First-principles data

With LDA, we obtain for PbSnSSe [P2/m] (under uniaxial strain of -0.5% in the [100] direction) a V/N of 25.8 Å3/atom.
With HSE12s, we obtain for Ni5PdCu2 [I4/mmm] (remark: doubtful) a V/N of 12.8 Å3/atom.